Simulation summary

PBEsol predicts that the (100) surface of YOs2Si2 in I4/mmm (6.2 Å film) has a mean density of states in a window of roughly ±0.2 eV centred on E_F of 0.806 states/eV per atom.
LDA predicts that Co substituting for vanadium (Co(V)) in cubic F6LiRb2V in Fm-3m (site fraction 1/4) has a total magnetic moment per cell of 8.512 Bohr magnetons and a maximum spin magnetic moment on a single atom of 2.749 Bohr magnetons.
r2SCAN predicts that monoclinic As3Cd3PbSb3Sn2 in Cm has a S-wave velocity of the polycrystalline material of 1.731 km/s and a Debye temperature (elastic) of 181.5 K.
r2SCAN predicts that monoclinic CaCuTe3Y in P2_1/m has a hole eff. mass (directional harmonic avg.) of 0.509 mₑ.